Calculated properties

[PBEsol (partly with r2SCAN force constants) + T-matrix and Boltzmann transport] beta-Si3N4 in P63/m, Sr on Si's site, charge -2, Sr relaxed off the site, like an interstitial beside a vacancy, no free-carrier scattering, 1e20 defects/cm³, averaged over directions (remark: the same calculation in r2SCAN missed its lab check on dopants that give free carriers; the defect's scattering is probably a little low; this method makes the pure crystal's conductivity far too high): 1/κ_defective − 1/κ_pristine at 300 K = 13 m K/kW